Compound  Space group  Functional  Result
ordered SrTe1.5Se1.5  Cm  HSE06  mean nearest-neighbor distance dNN(Te) 2.652 angstrom; mean nearest-neighbor distance dNN(Se) 2.583 angstrom
ordered CsK0.5Rb0.5Te3  Cm  HSE06  mean nearest-neighbor distance dNN(Te) 2.769 angstrom
Rb2TeSeS4  P1  PBEsol  mean nearest-neighbor distance dNN(Te) 2.620 angstrom
ordered CsK0.5Rb0.5Te2Se  Cm  HSE06  mean nearest-neighbor distance dNN(Te) 2.576 angstrom; mean nearest-neighbor distance dNN(Se) 2.576 angstrom
Ag2TeSeS  Cm  r2SCAN  mean nearest-neighbor distance dNN(Te) 2.500 angstrom; mean nearest-neighbor distance dNN(Se) 2.402 angstrom
ordered Pb4MgTe2.5S0.5Se2  Amm2  HSE06  mean nearest-neighbor distance dNN(Te) 3.032 angstrom